First-principles data

r2SCAN+rVV10 predicts that an inhibitor layer of pyrrole (bound by pyrrole → C4H4N* + ½ H2) on TiN(100) (clean surface) (0.6 molecules per nm² in a 1.78 nm² surface cell) has a surface work function of 3.14 eV.
r2SCAN+rVV10//rev-vdW-DF2 gives the reaction Co(iPr-dad)2* → Co(iPr-dad)* + iPr-dad* on Si-terminated CoSi2(111) (iPr-dad: 1,4-diisopropyl-1,4-diazabutadiene) (remark: the same calculation in rev-vdW-DF2 missed its lab check; DFT didn't follow the whole path) an activation energy from the adsorbed reactant of 0.35 eV and an ETS − E(gas-phase reactant) of -1.09 eV.